Calculated properties

[r2SCAN+rVV10] a-GeS2, reaction Ge-S + HCl → Ge-Cl + H-S of one molecule with one Ge-S bond, at one 2.22 Å bond picked as typical, with the attacked Ge bonded to 4 S, and the leaving S to 2 Ge at an angle of 106° to the bond, at the transition state (remark: a learned potential made the glass): net atomic charge on the attacked Ge (Bader) = 1.40 e, Bader charge of the leaving sulfur = -0.50 e, partial charge (Bader) on the molecule's Cl = -0.61 e, Bader charge of the transferred hydrogen = 0.26 e
[r2SCAN+rVV10] a-GeSe, reaction Ge-Ge + NH3 → Ge-NH2 + H-Ge of one molecule with one Ge-Ge bond, at one 2.6 Å bond picked as typical, with the attacked Ge bonded to 3 Se and 1 Ge, and the leaving Ge to 2 Se and 1 Ge at angles of 94° and 103° to the bond, with the molecule beside it, before it reacts (remark: a learned potential made the glass; other bonds change too): net atomic charge on the attacked Ge (Bader) = 0.64 e, Bader charge of the leaving germanium = 0.49 e, partial charge (Bader) on the molecule's N = -1.24 e, Bader charge of the transferred hydrogen = 0.42 e